Calculated properties

Q: What does r²SCAN give for Cu₅Zn₄Te₃O₁₈ (space group C2/c)?
A: The electron density-of-states effective mass is 13 m₀, the conduction band effective density of states N_c at 300 K is 1.2e+21 cm⁻³, the energy separation to the next conduction band of the same spin is 0.00 eV, the hole effective mass m_h* is 11 m₀, the density of states effective mass of holes is 9.1 m₀ and the effective density of states at the valence band edge at 300 K is 6.9e+20 cm⁻³.

Q: What does r²SCAN give for KIO4 (space group I41/a)?
A: The electron density-of-states effective mass is 0.74 m₀, the conduction band effective density of states N_c at 300 K is 1.6e+19 cm⁻³, the CB1–CB2 separation is 1.25 eV, the hole effective mass m_h* is 14 m₀, the density of states effective mass of holes is 24 m₀ and the effective density of states at the valence band edge at 300 K is 2.9e+21 cm⁻³.

Q: What does r²SCAN+rVV10 give for Rb₂CaH₂Cl₂ (space group I4/mmm)?
A: The electron density-of-states effective mass is 2.1 m₀, the conduction band effective density of states N_c at 300 K is 7.7e+19 cm⁻³, the CB1–CB2 separation is 0.70 eV, the hole effective mass m_h* is 7.4 m₀, the density of states effective mass of holes is 8.7 m₀ and the effective density of states at the valence band edge at 300 K is 6.5e+20 cm⁻³.

Task: estimate the r²SCAN result for MgSeO4 (space group Cmce).
Answer: electron density-of-states effective mass 0.46 m₀, conduction band effective density of states N_c at 300 K 8e+18 cm⁻³, CB1–CB2 separation 1.66 eV, hole effective mass m_h* 3.9 m₀, density of states effective mass of holes 6.5 m₀ and effective density of states at the valence band edge at 300 K 4.2e+20 cm⁻³

Task: estimate the r²SCAN+U+rVV10 result for Fe₂PtCl₈ (space group C2/m).
Answer: electron density-of-states effective mass 24 m₀, conduction band effective density of states N_c at 300 K 2.9e+21 cm⁻³, energy separation to the next conduction band of the same spin 0.00 eV, hole effective mass m_h* 9.0 m₀, density of states effective mass of holes 12 m₀ and effective density of states at the valence band edge at 300 K 1e+21 cm⁻³

Q: What does r²SCAN+U+rVV10 give for KMgCo₂Cl₈ (space group P1̄)?
A: The electron density-of-states effective mass is 9.1 m₀, the conduction band effective density of states N_c at 300 K is 6.9e+20 cm⁻³, the energy separation to the next conduction band of the same spin is 2.62 eV, the hole effective mass m_h* is 6.1 m₀, the density of states effective mass of holes is 4.7 m₀ and the effective density of states at the valence band edge at 300 K is 2.5e+20 cm⁻³.

Task: estimate the r²SCAN+rVV10 result for K5LiBi2 (space group P63/mmc).
Answer: electron density-of-states effective mass 0.14 m₀, conduction band effective density of states N_c at 300 K 1.3e+18 cm⁻³, CB1–CB2 separation 0.82 eV, hole effective mass m_h* 3.3 m₀, density of states effective mass of holes 9.7 m₀ and effective density of states at the valence band edge at 300 K 7.6e+20 cm⁻³

Q: What does r²SCAN+U+rVV10 give for Na₂VCl₅ (space group C2/m)?
A: The electron density-of-states effective mass is 23 m₀, the conduction band effective density of states N_c at 300 K is 2.7e+21 cm⁻³, the energy separation to the next conduction band of the same spin is 1.03 eV, the density of states effective mass of holes is 18 m₀, the effective density of states at the valence band edge at 300 K is 2e+21 cm⁻³ and the energy separation to the next valence band of the same spin is 0.24 eV.

Task: estimate the r²SCAN+U result for Fe₃B₇O₁₃I (iron iodine boracite) (space group R3c).
Answer: electron density-of-states effective mass 14 m₀, conduction band effective density of states N_c at 300 K 1.4e+21 cm⁻³, energy separation to the next conduction band of the same spin 0.00 eV, density of states effective mass of holes 29 m₀, effective density of states at the valence band edge at 300 K 3.9e+21 cm⁻³ and energy separation to the next valence band of the same spin 0.00 eV

Task: estimate the r²SCAN+U result for KCe(SO4)2·H2O (space group P21/c).
Answer: electron density-of-states effective mass 42 m₀, conduction band effective density of states N_c at 300 K 6.9e+21 cm⁻³, energy separation to the next conduction band of the same spin 0.00 eV, opposite-spin CB edge relative to the overall CB minimum 0.88 eV, density of states effective mass of holes 22 m₀ and effective density of states at the valence band edge at 300 K 2.6e+21 cm⁻³

Task: estimate the r²SCAN result for LuMg₂Cr₃S₈ (space group R3̄m).
Answer: electron density-of-states effective mass 3.8 m₀, conduction band effective density of states N_c at 300 K 1.8e+20 cm⁻³, energy separation to the next conduction band of the same spin 0.05 eV, hole effective mass m_h* 3.3 m₀, density of states effective mass of holes 8.3 m₀ and effective density of states at the valence band edge at 300 K 6e+20 cm⁻³

Q: What does r²SCAN+U give for NiFeCrO₄ spinel (space group P4₁22)?
A: The electron density-of-states effective mass is 9.8 m₀, the conduction band effective density of states N_c at 300 K is 7.6e+20 cm⁻³, the energy separation to the next conduction band of the same spin is 0.00 eV, the opposite-spin CB edge relative to the overall CB minimum is 1.47 eV, the hole effective mass m_h* is 7.9 m₀ and the density of states effective mass of holes is 8.5 m₀.

Task: estimate the r²SCAN result for Rb₃Bi₂PaO₉ (space group P3̄m1).
Answer: electron density-of-states effective mass 0.24 m₀, conduction band effective density of states N_c at 300 K 3e+18 cm⁻³, CB1–CB2 separation 3.39 eV, hole effective mass m_h* 3.4 m₀, density of states effective mass of holes 8.9 m₀ and effective density of states at the valence band edge at 300 K 6.6e+20 cm⁻³

Q: What does r²SCAN+rVV10 give for Cs₂CaCdBi₂ (space group P4̄m2)?
A: The electron density-of-states effective mass is 0.13 m₀, the conduction band effective density of states N_c at 300 K is 1.1e+18 cm⁻³, the CB1–CB2 separation is 1.10 eV, the hole effective mass m_h* is 0.76 m₀, the density of states effective mass of holes is 1.7 m₀ and the effective density of states at the valence band edge at 300 K is 5.5e+19 cm⁻³.

Q: What does r²SCAN give for HgAlF5 (space group Immm)?
A: The electron density-of-states effective mass is 0.61 m₀, the conduction band effective density of states N_c at 300 K is 1.2e+19 cm⁻³, the hole effective mass m_h* is 6.0 m₀, the density of states effective mass of holes is 8.8 m₀, the effective density of states at the valence band edge at 300 K is 6.6e+20 cm⁻³ and the valence-band separation E_v1 − E_v2 is 0.41 eV.

Task: estimate the r²SCAN+U result for double perovskite Sr₂MnMoO₆ (space group P2₁/c).
Answer: electron density-of-states effective mass 4.9 m₀, conduction band effective density of states N_c at 300 K 2.7e+20 cm⁻³, energy separation to the next conduction band of the same spin 0.00 eV, hole effective mass m_h* 3.7 m₀, density of states effective mass of holes 4.8 m₀ and effective density of states at the valence band edge at 300 K 2.7e+20 cm⁻³

Task: estimate the r²SCAN+rVV10 result for C₁₂H₈CoN₄ (space group C2/c).
Answer: electron density-of-states effective mass 9.1 m₀, conduction band effective density of states N_c at 300 K 6.8e+20 cm⁻³, energy separation to the next conduction band of the same spin 0.14 eV, hole effective mass m_h* 2.4 m₀, density of states effective mass of holes 4.0 m₀ and effective density of states at the valence band edge at 300 K 2e+20 cm⁻³

Task: estimate the r²SCAN+rVV10 result for C₂₃H₃₂O₆ (space group P1).
Answer: electron density-of-states effective mass 7.9 m₀, conduction band effective density of states N_c at 300 K 5.6e+20 cm⁻³, CB1–CB2 separation 0.24 eV, hole effective mass m_h* 18 m₀, density of states effective mass of holes 15 m₀ and effective density of states at the valence band edge at 300 K 1.4e+21 cm⁻³

Q: What does r²SCAN give for LiSrTa₂O₆F (space group Imma)?
A: The electron density-of-states effective mass is 0.87 m₀, the conduction band effective density of states N_c at 300 K is 2e+19 cm⁻³, the CB1–CB2 separation is 0.04 eV, the hole effective mass m_h* is 3.0 m₀, the density of states effective mass of holes is 6.2 m₀ and the effective density of states at the valence band edge at 300 K is 3.9e+20 cm⁻³.

Task: estimate the r²SCAN result for Na2PbUS4 (space group P2/m).
Answer: electron density-of-states effective mass 4.0 m₀, conduction band effective density of states N_c at 300 K 2e+20 cm⁻³, energy separation to the next conduction band of the same spin 0.10 eV, hole effective mass m_h* 2.7 m₀, density of states effective mass of holes 5.6 m₀ and effective density of states at the valence band edge at 300 K 3.3e+20 cm⁻³

Q: What does r²SCAN+U give for CeCoO₃ (space group Cmcm)?
A: The electron density-of-states effective mass is 38 m₀, the conduction band effective density of states N_c at 300 K is 5.8e+21 cm⁻³, the energy separation to the next conduction band of the same spin is 0.00 eV, the hole effective mass m_h* is 3.0 m₀, the density of states effective mass of holes is 5.8 m₀ and the effective density of states at the valence band edge at 300 K is 3.5e+20 cm⁻³.

Task: estimate the r²SCAN+rVV10 result for CH₄NaO₇P₂Sm (space group P2₁/c).
Answer: electron density-of-states effective mass 0.61 m₀, conduction band effective density of states N_c at 300 K 1.2e+19 cm⁻³, CB1–CB2 separation 0.22 eV, hole effective mass m_h* 8.6 m₀, density of states effective mass of holes 9.3 m₀ and effective density of states at the valence band edge at 300 K 7.1e+20 cm⁻³

Task: estimate the r²SCAN result for corundum-type rhodium(III) oxide.
Answer: electron density-of-states effective mass 6.7 m₀, conduction band effective density of states N_c at 300 K 4.4e+20 cm⁻³, CB1–CB2 separation 0.21 eV, hole effective mass m_h* 3.1 m₀, density of states effective mass of holes 3.3 m₀ and effective density of states at the valence band edge at 300 K 1.5e+20 cm⁻³

Q: What does r²SCAN+U give for inverse spinel nickel gallate (space group P4₁22)?
A: The electron density-of-states effective mass is 0.29 m₀, the conduction band effective density of states N_c at 300 K is 3.9e+18 cm⁻³, the energy separation to the next conduction band of the same spin is 1.57 eV, the hole effective mass m_h* is 4.7 m₀, the density of states effective mass of holes is 7.7 m₀ and the effective density of states at the valence band edge at 300 K is 5.4e+20 cm⁻³.

Task: estimate the r²SCAN+U result for Cs₄MoF₇ (space group C2/m).
Answer: electron density-of-states effective mass 5.0 m₀, conduction band effective density of states N_c at 300 K 2.8e+20 cm⁻³, energy separation to the next conduction band of the same spin 0.16 eV, density of states effective mass of holes 24 m₀, effective density of states at the valence band edge at 300 K 2.9e+21 cm⁻³ and energy separation to the next valence band of the same spin 0.38 eV

Q: What does r²SCAN+rVV10 give for Janus SnSeS?
A: The electron density-of-states effective mass is 1.5 m₀, the conduction band effective density of states N_c at 300 K is 4.5e+19 cm⁻³, the CB1–CB2 separation is 3.35 eV, the hole effective mass m_h* is 1.0 m₀, the density of states effective mass of holes is 5.8 m₀ and the effective density of states at the valence band edge at 300 K is 3.5e+20 cm⁻³.

Q: What does r²SCAN+rVV10 give for TlBr3 (space group R-3)?
A: The electron density-of-states effective mass is 0.39 m₀, the conduction band effective density of states N_c at 300 K is 6.1e+18 cm⁻³, the CB1–CB2 separation is 0.51 eV, the hole effective mass m_h* is 2.2 m₀, the density of states effective mass of holes is 11 m₀ and the effective density of states at the valence band edge at 300 K is 8.8e+20 cm⁻³.

Q: What does r²SCAN give for BaHg(SeO₃)₂ (space group R3̄)?
A: The electron density-of-states effective mass is 1.4 m₀, the conduction band effective density of states N_c at 300 K is 4.2e+19 cm⁻³, the CB1–CB2 separation is 2.08 eV, the hole effective mass m_h* is 2.7 m₀, the density of states effective mass of holes is 3.5 m₀ and the effective density of states at the valence band edge at 300 K is 1.6e+20 cm⁻³.

Q: What does r²SCAN+rVV10 give for C12H16CuN4O4 (space group P21/c)?
A: The electron density-of-states effective mass is 16 m₀, the conduction band effective density of states N_c at 300 K is 1.6e+21 cm⁻³, the energy separation to the next conduction band of the same spin is 0.00 eV, the opposite-spin CB edge relative to the overall CB minimum is 1.25 eV, the hole effective mass m_h* is 4.0 m₀ and the density of states effective mass of holes is 4.9 m₀.

Q: What does r²SCAN+rVV10 give for K₂NbI₂Br₄ (space group C2/m)?
A: The electron density-of-states effective mass is 4.4 m₀, the conduction band effective density of states N_c at 300 K is 2.3e+20 cm⁻³, the energy separation to the next conduction band of the same spin is 0.00 eV, the hole effective mass m_h* is 14 m₀, the density of states effective mass of holes is 12 m₀ and the effective density of states at the valence band edge at 300 K is 1e+21 cm⁻³.

Task: estimate the r²SCAN result for Mg₂CoH₄ (space group Cmcm).
Answer: electron density-of-states effective mass 0.97 m₀, conduction band effective density of states N_c at 300 K 2.4e+19 cm⁻³, energy separation to the next conduction band of the same spin 0.68 eV, hole effective mass m_h* 2.0 m₀, density of states effective mass of holes 3.3 m₀ and effective density of states at the valence band edge at 300 K 1.5e+20 cm⁻³

Q: What does r²SCAN+rVV10 give for Hg₂GeSe₄ (space group I4̄)?
A: The electron density-of-states effective mass is 0.096 m₀, the conduction band effective density of states N_c at 300 K is 7.5e+17 cm⁻³, the CB1–CB2 separation is 1.51 eV, the hole effective mass m_h* is 0.68 m₀, the density of states effective mass of holes is 1.6 m₀ and the effective density of states at the valence band edge at 300 K is 5.1e+19 cm⁻³.